Computed values

CdZnSSe (space group Pmc2₁), neutral S antisite on the Se site (S_Se), 32-site supercell, all Δμ = 0 relative to the elemental phases | DFT-LDA (remark: doubtful: it includes the strain energy of another functional's geometry) | formation energy E_f: -0.34 eV
Ga4Se3S (space group Imm2), neutral Se interstitial, 32-atom cell, from the pure elements | PBE+D3(BJ) (remark: doubtful: the cells may differ in a second way, such as a distortion that only some of them made, so their differences needn't come from the stated change) | formation energy E_f: 1.80 eV
Ti₄NbN₅ (space group R3̄m), neutral N-site vacancy (V_N) (site 1 of 3), 40-site supercell, all Δμ = 0 relative to the elemental phases | PET-OMat-S (machine-learned potential) | formation energy E_f: 1.87 eV
ordered TiSi₀.₇₅Ge₀.₂₅ (space group Fmmm), neutral Ge-site vacancy (V_Ge), 32-site supercell, all Δμ = 0 relative to the elemental phases | r²SCAN | formation energy E_f: 1.83 eV
Hf₆C₅ (space group C2/m), neutral Hf-site vacancy (V_Hf) (site 2 of 2), carbon-rich, 33 atoms/cell | PET-OMAD-S (machine-learned potential) | formation energy E_f: 4.86 eV
PdGa5 (space group I4/mcm), neutral Pd-on-Ga antisite (9-fold site), 48-atom cell, Ga-rich | DFT-LDA (remark: doubtful: it includes the strain energy of another functional's geometry) | formation energy E_f: 1.02 eV
InGa₃B₂P₆ (space group P3m1), neutral P-site vacancy (V_P) (site 1 of 6), 36-site supercell, all Δμ = 0 relative to the elemental phases | r²SCAN (remark: doubtful: it includes the strain energy of another functional's geometry) | formation energy E_f: 2.59 eV
ZnLa₂TiO₆ (space group R3̄), neutral O-site vacancy (V_O), 30-site supercell, all Δμ = 0 relative to the elemental phases | GGA-PBE | formation energy E_f: 4.85 eV
ordered CdTe₀.₇₅Se₀.₂₅ (space group R3m), neutral Cd-site vacancy (V_Cd) (site 2 of 2), 32-atom supercell at -3% equibiaxial strain parallel to (111), pure elements as reservoirs | r²SCAN (remark: doubtful: it includes the strain energy of another functional's geometry) | formation energy E_f: 1.71 eV
RuCoAl₄ (space group R3̄m), neutral Co antisite on the Al site (Co_Al) (10-fold site), 24-site supercell, all Δμ = 0 relative to the elemental phases | MACE-MPA-0 (machine-learned potential) | formation energy E_f: 0.92 eV
PbB₂SnO₆ (space group R3̄), neutral Pb antisite on the Sn site (Pb_Sn), 40-site supercell, all Δμ = 0 relative to the elemental phases | GGA-PBEsol | formation energy E_f: 2.74 eV
ordered W₀.₇₅Mo₀.₂₅Te₂ (space group P6̄m2), neutral W antisite on the Te site (W_Te) (site 3 of 4), 36-site supercell, all Δμ = 0 relative to the elemental phases | rev-vdW-DF2 | formation energy E_f: 4.31 eV
willemite-II silicon nitride, neutral H interstitial (Hᵢ), silicon-rich, 28 atoms/cell | GGA-PBEsol | formation energy E_f: 2.94 eV
Cu₂InGaS₄ (space group I4̄), neutral In antisite on the Cu site (In_Cu) (site 2 of 2), 32-site supercell, all Δμ = 0 relative to the elemental phases | PET-OMAD-S+D3(BJ) (machine-learned potential) | formation energy E_f: 1.88 eV
HfSnS₄ (space group P3m1), neutral S-site vacancy (V_S) (site 1 of 4), 24-site supercell, all Δμ = 0 relative to the elemental phases | r²SCAN (remark: doubtful: it includes the strain energy of another functional's geometry) | formation energy E_f: 1.93 eV
WMoS3Se (space group P3m1), neutral S-on-Mo antisite, 24-atom cell, from the pure elements | DFT-LDA (remark: doubtful: it includes the strain energy of another functional's geometry) | formation energy E_f: 5.69 eV
LiAgTaNbO₆ (space group C2), neutral Nb interstitial (Nbᵢ), 30-site supercell, all Δμ = 0 relative to the elemental phases | DFT-LDA (remark: doubtful: it includes the strain energy of another functional's geometry) | formation energy E_f: 1.20 eV
La2O3 (space group C2/m), neutral La vacancy, under -2.4% of biaxial strain in the (10-10) plane, 30-atom cell, O-rich | r²SCAN | formation energy E_f: 3.38 eV
LiRh (space group P6̄m2), neutral Li-site vacancy (V_Li), lithium-rich, 36 atoms/cell | GGA-PBE (remark: doubtful: it includes the strain energy of another functional's geometry) | formation energy E_f: 1.29 eV
YScIn₂Al₂N₆ (space group P3m1), neutral Al-site vacancy (V_Al) (site 2 of 2), 36-site supercell, all Δμ = 0 relative to the elemental phases | GGA-PBEsol | formation energy E_f: 7.47 eV
WMoN2 (space group P3m1), neutral N vacancy (next to 1 Mo and 3 W), 36-atom cell, from the pure elements | PET-OMat-S (machine-learned potential) | formation energy E_f: 1.49 eV
copper (Cu), neutral O interstitial (Oᵢ), 27-site supercell, all Δμ = 0 relative to the elemental phases | MACE-MPA-0 (machine-learned potential) | formation energy E_f: 0.03 eV
ordered WS₀.₅Se₁.₅ (space group P3m1), neutral H interstitial (Hᵢ), 24-site supercell, all Δμ = 0 relative to the elemental phases | GGA-PBE (remark: doubtful: it includes the strain energy of another functional's geometry) | formation energy E_f: 1.18 eV
Cu2InAlO4 (space group R-3m), neutral Li interstitial, 32-atom cell, from the pure elements | GGA-PBEsol (remark: doubtful: it includes the strain energy of another functional's geometry) | formation energy E_f: -0.27 eV
TaHf₅CN₅ (space group P3m1), neutral N-site vacancy (V_N) (site 3 of 5), 36-site supercell, all Δμ = 0 relative to the elemental phases | GGA-PBEsol | formation energy E_f: 3.21 eV
ScNbH2 (space group Pmmm), neutral H interstitial, 32-atom cell, from the pure elements | GGA-PBE | formation energy E_f: -0.58 eV
NbMo₂CN₂ (space group P6̄m2), neutral Nb-site vacancy (V_Nb), 24-site supercell, all Δμ = 0 relative to the elemental phases | GGA-PBEsol | formation energy E_f: 2.96 eV
L12 TaCo₃, neutral Ta-site vacancy (V_Ta), cobalt-rich, 32 atoms/cell | r²SCAN | formation energy E_f: 1.99 eV
SrGa2 (space group P6/mmm), neutral Ga vacancy, 24-atom cell, Ga-rich | BLYP (remark: doubtful: it includes the strain energy of another functional's geometry) | formation energy E_f: 1.21 eV
ordered Ge₂.₅Si₀.₅N₄ (space group I4̄), neutral N-site vacancy (V_N) (next to 2 Ge and 1 Si), 28-site supercell, all Δμ = 0 relative to the elemental phases | PET-OMat-S+D3(BJ) (machine-learned potential) | formation energy E_f: 3.13 eV
AlBN2 (space group Cm), neutral B vacancy (site 2 of 3), 36-atom cell, from the pure elements | PBE+D3(BJ) (remark: doubtful) | formation energy E_f: 7.56 eV
SnPtSSe₃ (space group P3m1), neutral S-site vacancy (V_S), 24-site supercell, all Δμ = 0 relative to the elemental phases | PBE+D3(BJ) | formation energy E_f: 1.70 eV